Ti6GeC3 (space group P21/m) was studied in DFT (r2SCAN), where its density of states at the Fermi level equals 0.58 per eV per atom.

CmAs (space group Fm-3m) was studied in r2SCAN+rVV10, where its Cm 6d PDOS at E_F (states/eV/Cm atom) equals 0.081, its Cm 5f PDOS at E_F (states/eV/Cm atom) equals 0.010, its PDOS(E_F) of arsenic 4s orbitals per eV per atom of As equals 0.001 and its PDOS(E_F) of arsenic 4p orbitals per eV per atom of As equals 0.069.

Within DFT (r2SCAN), usovite (Ba2CaMgAl2F14) is found to have an avg. Bader charge (Ba) of 1.77 e, an avg. Bader charge (Ca) of 1.70 e, an avg. Bader charge (Mg) of 1.80 e, an avg. Bader charge (Al) of 2.63 e and an avg. Bader charge (F) of -0.88 e.

CeHS (space group P63/mmc) was studied in DFT (r2SCAN), where its calculated E_g^dir equals 0.24 eV.

Within r2SCAN+rVV10, Na4Ho3YSe8 (space group R-3m) is found to have an ab-plane hole mass of 0.54 m0 and a hole effective mass along [001] of 2.9 m0.

Within DFT (r2SCAN), ZrFeP (space group P-62m) is found to have a net spin moment of 0.00 μB per atom.

Within DFT (r2SCAN), ZnSc4Se2S (space group P2/m) is found to have an absorption cross section per unit volume of a small sphere in water from 400 to 700 nm of 27 μm²/μm³ and an absorption cross section per unit volume of a small sphere in water from 700 to 1350 nm of 8.5 μm²/μm³.

V2NiPt8 (space group Immm) was studied in DFT (r2SCAN), where its μ_0M_s equals 0.048 T and its spin polarization at the Fermi level equals -12 %.